Calculated properties

| Formula | Space group | Functional | Result |
|---|---|---|---|
| AlLi3F6 | R3 | PBE | volume per atom 9.8 Å^3/atom |
| TaTiC2 | R-3m | r2SCAN | shear modulus of elasticity 223 GPa; E-modulus 536 GPa |